Simulation summary

Q: What does DFT-r2SCAN give for Bi2 Fe1 Pt1 Zr2 in I-42d, No. 122?
A: The number of electrons in occupied 6s states per Bi atom is 1.6, the centre of gravity of the occupied Bi 6s states with respect to the top of the valence band is -11.68 eV, the number of electrons in occupied 6p states per Bi atom is 3.6 and the centre of gravity of the occupied Bi 6p states with respect to the top of the valence band is -3.47 eV.

Task: estimate the r2SCAN+rVV10 result for B1 Cs2 H4 in P21/m, No. 11.
Answer: number of electrons in occupied 5p states per Cs atom 6.0, band center ε_5p − EF of occupied Cs states -11.19 eV, number of electrons in occupied 2p states per B atom 2.8, band center ε_2p − EF of occupied B states -5.96 eV, number of electrons in occupied 1s states per H atom 1.0 and band center ε_1s − EF of occupied H states -7.07 eV